Calculated properties

When Zr on Hf's site next to interstitial N in monoclinic HfO2 (P21/c) (charge +1, atom: O with 1 N at 1.46 Å, 2 Hf at 2.13 to 2.36 Å and 1 Zr at 2.23 Å, 1.5 Å from the defect) is calculated with HSE06 ΔSCF on r2SCAN geometries (remark: such values missed their lab check), the O 1s core-level shift relative to the same site in the perfect crystal is 2.47 eV and the O 1s binding energy minus its site-averaged value in the defect-free lattice is 2.21 eV.